## single Pt atom on S-deficient freestanding monolayer 1T-SnS2, with a closest pair of S atoms removed from the top and bottom surfaces, adsorption geometry, 46-atom sheet under periodic boundary conditions
r²SCAN+rVV10 results
ε_HOMO relative to E_vac on the atom's side: -6.20 eV
lowest unoccupied level relative to vacuum on the atom side: -4.94 eV